Simulation summary

BaO (001) covered by In (101) was studied in r2SCAN+rVV10, where its spacing equals 2.98 Å. orthorhombic La(CO₃)(OH) (P2₁2₁2₁) was studied in DFT (r2SCAN), where its rms displacement along one axis at 298 K (La) equals 0.079 Å, its rms displacement along one axis at 298 K (H) equals 0.184 Å, its rms displacement along one axis at 298 K (C) equals 0.086 Å and its rms displacement along one axis at 298 K (O) equals 0.109 Å. hexagonal intermetallic Zr₃Fe₂Zn₃ (P6̄2m) was studied in r2SCAN+SOC, where its orbital moments (spins along c, Zr) equals -0.014 μB, its orbital moments (spins along c, Fe) equals 0.038 μB and its orbital moments (spins along a, Zr) equals -0.011 μB. orthorhombic Sr₂Pt₂Ge (strontium platinum germanide) (Fdd2) was studied in DFT (r2SCAN), where its field gradient Vzz (Pt) equals 31.0 ×10²¹ V/m² and its field gradient's asymmetry (Pt) equals 0.66. The 119Sn Mössbauer spectrum of monoclinic intermetallic Ba₈InSn₂ (C2/m) was studied in DFT (r2SCAN), where its isomer shift against CaSnO3 or SnO2 (Sn) equals 1.94 mm/s, its quadrupole splitting (Sn) equals 0.35 mm/s, its field gradient Vzz (Sn) equals -3.96 ×10²¹ V/m² and its field gradient's asymmetry (Sn) equals 0.60. Within hybrid DFT (HSE06), a vacancy of O next to a vacancy of O in alpha-quartz GeO2 (P3121) (remark: v_O–v_O(+4) may not be converged) is found to have a metastable transition level above valence band (+4/+3) of 3.08 eV and a metastable transition level below conduction band (+4/+3) of 2.47 eV. tetragonal FeSbO₄ (I4̄m2) was studied in r2SCAN+SOC, where its orbital moments (spins along c, Fe) equals 0.018 μB and its orbital moments (spins along [110], Fe) equals 0.015 μB. Within hybrid DFT (HSE06), monoclinic Rb₃BiF₇ (rubidium bismuth fluoride) (Cm) is found to have a calculated least direct gap of 1.50 eV and a calculated band gap with spin-orbit coupling of 1.41 eV. cubic intermetallic Ca₃Pt₄Sn₄ (I4̄3m) was studied in DFT (r2SCAN), where its field gradient Vzz (Pt) equals 2.50 ×10²¹ V/m² and its field gradient's asymmetry (Pt) equals 0.00. The 193Ir Mössbauer spectrum of orthorhombic Zr₇Ir₂Te₂ (zirconium iridium telluride) (Imm2) was studied in DFT (r2SCAN), where its quadrupole splitting (Ir) equals 4.99 mm/s, its field gradient Vzz (Ir) equals 31.4 ×10²¹ V/m² and its field gradient's asymmetry (Ir) equals 0.42. S(N) in orthorhombic Ti₃O₃N₂ (Cmcm) (in equilibrium with the phases into which the crystal would decompose) was studied in r2SCAN with HSE06 band edges (remark: further charges may be stable), where its formation energy with Fermi level at valence band top (charge +1) equals -0.41 eV. ZrCoZn2 (Cmcm) was studied in DFT (r2SCAN), where its mean spins by Hirshfeld partitioning (Co) equals 0.99 μB.